Computed values

optB88-vdW gives F6PTl in R-3, #148 (remark: doubtful) an electron effective mass of 0.65 m_e.

mTASK gives Ag2GeO4Pb in I222, #23 an electron effective mass of 0.71 m_e.

LDA gives ilmenite-type GeO3Zn an electron effective mass of 0.24 m_e.

PBEsol gives MoS6SrW in C2/c, #15 an electron effective mass of 0.42 m_e.